crystal  case  functional  remark  1-sigma scatter of the Zn 2p core-electron binding energy shift (ΔCEBE) across 14 sites where the atom concerned is zinc [eV]
amorphous oxide of In and Zn in the atomic ratio 1:1  nearest metal to an H on metal at an O vacancy holding one H (charge +1)  HSE06 ΔSCF on r2SCAN geometries  not checked against measurements; a learned potential made the glass; some sites aren't minima in HSE06; some sites include a lasting rearrangement of the glass  0.23